First-principles data

1. a-InGaZnO4, reaction Ga-O + H2O → Ga-OH + H-O of one molecule with one Ga-O bond, at the bond site of the lowest-energy saddle point identified: rev-vdW-DF2 on r2SCAN+rVV10 geometries (remark: barely checked against measurements; a learned potential made the glass; probably about 0.2 eV too low, to judge by coupled cluster on molecules; the search is unsure in glasses with a metal; the molecule may have easier ways to react; a higher saddle may lie on the way; includes the molecule's move from another atom, where it may react more easily) barrier height from the molecule's lowest-energy configuration adjacent to the bond 0.98 eV
2. a-Ga-Zn-O (cation ratio Ga:Zn = 1:5), Zn atom (neighbours O at 1.93, 1.99 and 2.13 Å; H at 1.61 Å; nearest metal Ga at 2.69 Å; 1.61 Å from the defect) at an O vacancy holding one H (charge -1; as H on metal; the missing O was bonded to 1 Ga and 3 Zn; nearest metals Ga at 1.6 Å, Zn at 1.8 Å, Zn at 2.1 Å, Zn at 2.7 Å and Ga at 3.2 Å): r2SCAN ΔSCF (remark: not checked against measurements; a learned potential made the glass; metals trap two of the electrons, and in HSE06 such forms are almost never as stable as charge +1; without the cell's charged background, about 0.2 eV higher per unit of positive charge) zinc 2p core-level binding energy minus its mean value in the film without defects 0.38 eV
3. a-In-Zn-O (cation ratio In:Zn = 1:1), O atom (bonded to 2 In and 2 Zn; 3.97 Å from the defect) at an O vacancy holding one H (charge +1; as H on metal; the missing O was bonded to 3 In and 1 Zn; nearest metals Zn at 1.8 Å, In at 2.2 Å, In at 2.3 Å, In at 2.8 Å and In at 2.9 Å): HSE06 on r2SCAN geometries (remark: such values missed their lab check; a learned potential made the glass) ¹⁷O C_Q 2.92 MHz
4. silicon in Fd-3m, Ag_i at the 90° Shockley partial, Burgers vector 1/6⟨112⟩, line along ⟨110⟩, glide plane (111), core structure: glide set, with the double-period reconstruction, one defect per 15.4 Å of line: r2SCAN nearest-neighbor distance of Ag in bulk, q = +1 2.50 Å, Löwdin partial charge of Ag in the bulk for the +1 charge state 0.88 e